Computed values

compound; system; theory; remark; ionization energy [eV]
Sn2CO2; sheet, +1.5% biaxial strain in its plane; DFT-PBEsol; -; 7.13
germanium selenide; two-dimensional crystal, +1.6% uniaxial strain in its plane, at right angles to a shortest lattice vector; LAK; doubtful; 6.26
CPH6F; two-dimensional crystal; DFT (r2SCAN); doubtful; 6.70
MgZnPI; two-dimensional crystal, +1% uniaxial strain in its plane, at right angles to a shortest lattice vector; HSE06@PBE; doubtful; 3.69
antimony trisulfide; two-dimensional crystal, +2.4% biaxial strain in its plane; DFT-PBE; -; 5.78
Sb3BiSe2Te4; two-dimensional crystal; DFT-PBE; -; 5.11
WMoSe3Te; two-dimensional crystal, +1.5% uniaxial strain along a shortest lattice vector, other dimensions held; DFT-PBEsol; doubtful; 5.35
BiCl3; sheet, -1.2% biaxial strain in its plane; DFT-PBEsol; -; 7.68
WMoTe4; sheet; DFT (r2SCAN); -; 4.95
W2Se3Te; two-dimensional crystal; hybrid DFT (HSE06); doubtful; 5.14
copper(I) bromide; two-dimensional crystal; DFT-PBE; -; 5.14
GeSb2Se2Te2; two-dimensional crystal; HSE06@PBE; doubtful; 4.89
In3GaSe3S; two-dimensional crystal, +1.5% biaxial strain in its plane; DFT-PBE; -; 5.94
CrI3; sheet; WC; -; 5.66
indium monosulfide; two-dimensional crystal; HSE06@PBE; -; 6.83
boron arsenide; two-dimensional crystal; HSEsol; -; 5.27
molybdenum dioxide; two-dimensional crystal, +2% biaxial strain in its plane; hybrid DFT (HSE06); -; 7.16
titanium disulfide; two-dimensional crystal; PBE+rVV10L; -; 6.78
CdCl2; sheet, +1% biaxial strain in its plane; hybrid DFT (HSE06); -; 8.94
GeBi2S2Te2; two-dimensional crystal, +0.8% uniaxial strain in its plane, at right angles to a shortest lattice vector; DFT-PBE; doubtful; 5.63
WSeTe; two-dimensional crystal, +1.2% biaxial strain in its plane; rev-vdW-DF2; doubtful; 5.45
WSSe; two-dimensional crystal, +0.8% biaxial strain in its plane; DFT-PBEsol; doubtful; 5.82
MoSSe; two-dimensional crystal; DFT (r2SCAN); doubtful; 6.23
CrSBr; sheet, -2.4% uniaxial strain in its plane, at right angles to a shortest lattice vector; MS2; -; 6.43